{"formula": "barium pentatitanate", "sg": "P21/c", "case": "substitutional Al impurity at the Ti site (AlTi), Wyckoff 4e, fractional coordinates (0.49, 0.17, 0.07), defect formation energy minimized over allowed chemical potentials", "xc": "r2SCAN with HSE06 band edges", "remark": "further charges may be stable", "charge-state -1 formation energy (EF at the VB maximum) [eV]": 2.52}
{"formula": "Lu2Ru2O7(110) surface", "sg": "Fd-3m", "case": "outermost layer a half-occupied layer of O, subsurface a half-occupied layer of LuRu, a half-occupied layer of O and LuRuO3", "xc": "DFT (r2SCAN)", "E_surf [J/m2]": 1.53}
{"formula": "ordered CdSn0.5Si0.5As2", "sg": "I-4", "case": "substitutional Li impurity at the Cd site (LiCd), 2c site (0, 0.5, 0.25)", "xc": "hybrid DFT (HSE06)", "(0/1-) level relative to the valence band maximum [eV]": 0.02, "(0/1-) level's depth below the conduction band minimum [eV]": 0.90}
{"formula": "CuMg2AlSe4", "sg": "I-42m", "case": "missing Mg atom (VMg)", "xc": "r2SCAN with HSE06 band edges", "remark": "further charges may be stable", "unpaired-electron count n_unp at a net charge of 0": 2, "unpaired-electron count n_unp at a net charge of -1": 1, "unpaired-electron count n_unp at a net charge of -2": 0.00}
{"formula": "Y3RhSi3(001) surface", "sg": "C2/m", "case": "outermost layer YSi, subsurface YSi", "xc": "DFT (r2SCAN)", "work function Φ [eV]": 3.00}
{"formula": "Ba3(BO3)As", "sg": "P63/mmc", "case": "missing Ba atom (VBa), Wyckoff 4f, x = 1/3, y = 2/3, z = 0.6", "xc": "r2SCAN with HSE06 band edges", "remark": "further charges may be stable", "FWHM at room temperature of the luminescence from electron capture by a centre of charge -1 [eV]": 0.32}
{"formula": "RbNa2TmF6", "sg": "R3", "case": "substitutional O impurity at the F site (OF), site 9b, x/a = 0.01, y/b = 0.34, z/c = 0.13", "xc": "r2SCAN with HSE06 band edges", "full width at half maximum of the emission band at room temperature for hole capture at charge -1 [eV]": 0.78}
{"formula": "Nd4Ni3O8(105) surface", "sg": "I4/mmm", "case": "outermost layer a half-occupied layer of Nd2O, subsurface Ni", "xc": "r2SCAN+U", "out-of-plane displacement of outer neodymium atoms (positive away from the slab centre) [Å]": -0.06, "out-of-plane displacement of outer oxygen atoms (positive away from the slab centre) [Å]": -0.04}